{"compound": "Cd2MnO6Pb", "space_group": "P2_1/c", "method": "r2SCAN+U", "depth of the other spin channel's band edge below the valence band maximum [eV]": 0.02, "spin splitting between the conduction band edges [eV]": 0.33}
{"compound": "F6KRbU", "space_group": "P-31c", "method": "r2SCAN+U", "depth of the other spin channel's band edge below the valence band maximum [eV]": 4.00, "spin splitting between the conduction band edges [eV]": 0.63}
{"compound": "F6NiRh", "space_group": "Fm-3m", "method": "r2SCAN+U", "depth of the other spin channel's band edge below the valence band maximum [eV]": 0.29, "spin splitting between the conduction band edges [eV]": 1.35}
{"compound": "TlHgRuCl6", "space_group": "C2", "method": "r2SCAN+rVV10", "depth of the other spin channel's band edge below the valence band maximum [eV]": 0.34, "spin splitting between the conduction band edges [eV]": 1.15}
{"compound": "BaI8K2U", "space_group": "P2/m", "method": "r2SCAN+U", "depth of the other spin channel's band edge below the valence band maximum [eV]": 0.01, "spin splitting between the conduction band edges [eV]": 1.18}
{"compound": "BrI8Np2", "space_group": "P1", "method": "r2SCAN+rVV10", "depth of the other spin channel's band edge below the valence band maximum [eV]": 0.22, "spin splitting between the conduction band edges [eV]": 0.36}
{"compound": "Cl7Na3Pa", "space_group": "Cm", "method": "r2SCAN+rVV10", "depth of the other spin channel's band edge below the valence band maximum [eV]": 2.22, "spin splitting between the conduction band edges [eV]": 0.45}
{"compound": "G-type Ce2O7Si2", "method": "r2SCAN+U", "depth of the other spin channel's band edge below the valence band maximum [eV]": 2.92, "spin splitting between the conduction band edges [eV]": 0.83}
{"compound": "MgN8Na4Np3", "space_group": "R-3m", "method": "DFT-r2SCAN", "depth of the other spin channel's band edge below the valence band maximum [eV]": 0.10, "spin splitting between the conduction band edges [eV]": 0.16}
{"compound": "CrCu2O4Sc", "space_group": "P-3m1", "method": "r2SCAN+U", "depth of the other spin channel's band edge below the valence band maximum [eV]": 0.08, "spin splitting between the conduction band edges [eV]": 0.53}
{"compound": "AgI6Na2Pu", "space_group": "R3", "method": "r2SCAN+U", "depth of the other spin channel's band edge below the valence band maximum [eV]": 0.26, "spin splitting between the conduction band edges [eV]": 1.71}
{"compound": "NaSr3Gd(PO4)3F", "space_group": "P-3", "method": "DFT-r2SCAN", "depth of the other spin channel's band edge below the valence band maximum [eV]": 0.02, "spin splitting between the conduction band edges [eV]": 1.23}
{"compound": "CsNiPuS3", "space_group": "Cmcm", "method": "r2SCAN+rVV10", "depth of the other spin channel's band edge below the valence band maximum [eV]": 0.49, "spin splitting between the conduction band edges [eV]": 1.27}
{"compound": "CoO12Pu3Rb2", "space_group": "P-1", "method": "r2SCAN+U", "depth of the other spin channel's band edge below the valence band maximum [eV]": 0.22, "spin splitting between the conduction band edges [eV]": 0.20}
{"compound": "Cl6InLiPa", "space_group": "P-31c", "method": "r2SCAN+rVV10", "depth of the other spin channel's band edge below the valence band maximum [eV]": 1.31, "spin splitting between the conduction band edges [eV]": 0.34}
{"compound": "Ba2FeO6Os", "space_group": "R-3m", "method": "r2SCAN+U", "depth of the other spin channel's band edge below the valence band maximum [eV]": 1.15, "spin splitting between the conduction band edges [eV]": 0.43}
{"compound": "Cr2VI6", "space_group": "C2/m", "method": "r2SCAN+U+rVV10", "depth of the other spin channel's band edge below the valence band maximum [eV]": 1.35, "spin splitting between the conduction band edges [eV]": 1.79}
{"compound": "Co4InO8", "space_group": "Cm", "method": "r2SCAN+U", "depth of the other spin channel's band edge below the valence band maximum [eV]": 0.01, "spin splitting between the conduction band edges [eV]": 0.60}
{"compound": "Pa3TeI7", "space_group": "P3m1", "method": "r2SCAN+rVV10", "depth of the other spin channel's band edge below the valence band maximum [eV]": 1.75, "spin splitting between the conduction band edges [eV]": 0.20}
{"compound": "BaK2O12Pu3", "space_group": "P-1", "method": "r2SCAN+U", "depth of the other spin channel's band edge below the valence band maximum [eV]": 0.22, "spin splitting between the conduction band edges [eV]": 0.04}
{"compound": "CaO8P2Pu", "space_group": "C2/m", "method": "r2SCAN+U", "depth of the other spin channel's band edge below the valence band maximum [eV]": 0.13, "spin splitting between the conduction band edges [eV]": 0.94}
{"compound": "C30H26CuN4O4", "space_group": "P-1", "method": "r2SCAN+rVV10", "depth of the other spin channel's band edge below the valence band maximum [eV]": 0.28, "spin splitting between the conduction band edges [eV]": 1.45}
{"compound": "Cu3MgO14V4", "space_group": "P1", "method": "r2SCAN+U", "depth of the other spin channel's band edge below the valence band maximum [eV]": 0.09, "spin splitting between the conduction band edges [eV]": 0.07}
{"compound": "PdPtF6", "space_group": "R-3", "method": "DFT-r2SCAN", "depth of the other spin channel's band edge below the valence band maximum [eV]": 0.22, "spin splitting between the conduction band edges [eV]": 0.90}
{"compound": "F6HgLiPd", "space_group": "P4_2nm", "method": "DFT-r2SCAN", "depth of the other spin channel's band edge below the valence band maximum [eV]": 0.80, "spin splitting between the conduction band edges [eV]": 0.52}
{"compound": "Cu3Mo2O10", "space_group": "P21/c", "method": "DFT-r2SCAN", "depth of the other spin channel's band edge below the valence band maximum [eV]": 0.36, "spin splitting between the conduction band edges [eV]": 0.15}
{"compound": "elpasolite Cs2F6KYb", "method": "DFT-r2SCAN", "depth of the other spin channel's band edge below the valence band maximum [eV]": 0.96, "spin splitting between the conduction band edges [eV]": 4.07}
{"compound": "AmLi5O6", "space_group": "C2/m", "method": "DFT-r2SCAN", "depth of the other spin channel's band edge below the valence band maximum [eV]": 0.60, "spin splitting between the conduction band edges [eV]": 1.17}
{"compound": "francisite (BiClCu3O8Se2)", "method": "r2SCAN+U+rVV10", "depth of the other spin channel's band edge below the valence band maximum [eV]": 0.02, "spin splitting between the conduction band edges [eV]": 1.85}
{"compound": "Co3La4MnO12", "space_group": "P-1", "method": "r2SCAN+U", "depth of the other spin channel's band edge below the valence band maximum [eV]": 0.33, "spin splitting between the conduction band edges [eV]": 1.03}
{"compound": "CuNi9O10", "space_group": "P-1", "method": "r2SCAN+U", "depth of the other spin channel's band edge below the valence band maximum [eV]": 0.80, "spin splitting between the conduction band edges [eV]": 1.75}
{"compound": "Ac3K4PuS8", "space_group": "R-3m", "method": "r2SCAN+rVV10", "depth of the other spin channel's band edge below the valence band maximum [eV]": 1.49, "spin splitting between the conduction band edges [eV]": 0.71}